Simulation summary

hydroxylated bixbyite Y2O3(111), with 3.1 bridging OH per nm², reaction O-H* + TiCl4 → O-TiCl3* + HCl (first ligand exchange), 1.94 nm² cell by transition-state theory on RPBE//r²SCAN+rVV10 (remark: r2SCAN+rVV10 missed its lab check on barriers; a lower path may exist) -> lg(k/s⁻¹), adsorbed state → TS, at 100 °C 4.8, lg(k/s⁻¹), adsorbed state → TS, at 200 °C 6.4, lg(k/s⁻¹), adsorbed state → TS, at 300 °C 7.5, lg(k/s⁻¹), adsorbed state → TS, at 400 °C 8.3